Simulation summary

We ran r2SCAN+D3(BJ) on TlGaSTe (P3m1) (+1% biaxial strain in the (0001) plane) and found that its average volume per atom is 29 Å³ per atom.
When In2Cu3SnSb3 (Cm) (-1.5% uniaxial strain along [010]) is calculated with PBEsol, the average volume per atom is 22 Å³ per atom.
We ran LDA on Sn2Cu2Rb3Cs (#6) and found that its average volume per atom is 35 Å³ per atom.
We ran SevenNet-l3i5+D3(BJ) (machine-learned potential) on NbRb3O4 (#121) and found that its average volume per atom is 24 Å³ per atom.
When WNb4 (#87) is calculated with PBEsol, the average volume per atom is 17 Å³ per atom.
We ran N12 on Cd2PbSe3 (#156) and found that its average volume per atom is 32 Å³ per atom.
When LaSmRh4Si4 (Cmmm) (+1% biaxial strain in the (010) plane) is calculated with CHGNet 0.3.0 (machine-learned potential), the average volume per atom is 17 Å³ per atom.
When C12H4I4Se2S4 (P-1) is calculated with HSE06+D3(BJ), the average volume per atom is 17 Å³ per atom.
We ran r2SCAN on Cd4SnSeTe4 (#139) and found that its average volume per atom is 28 Å³ per atom.
We ran r2SCAN+D3(BJ) on SnSiSSe3 (P21/m) and found that its average volume per atom is 23 Å³ per atom.
We ran PBEsol on Pb3HgSe2Te2 (#160) and found that its average volume per atom is 29 Å³ per atom.
We ran r2SCAN+D3(BJ) on SbGaSe2Te (#8) and found that its average volume per atom is 28 Å³ per atom.